Simulation summary

crystal; system; functional; remark; smallest bond length d(Ga–N) [Å]; maximum bond distance r_max(Ga–N) [Å]; substrate–adsorbate bond distance d(Ga–O) [Å]
GaN(10-10), with one NH2 on each top Ga and one H on each top N; "surface Ga atom (bonded to 3 N, and to O of the adsorbate; 1.8 Å below the adsorbate-free surface's top heavy atom) beside reacted atomic O (turned into H2NO (with NH2 from the slab, on Ga)), coverage 1.01 per nm²"; r²SCAN+rVV10; other products may be lower; 1.93; 1.94; 1.85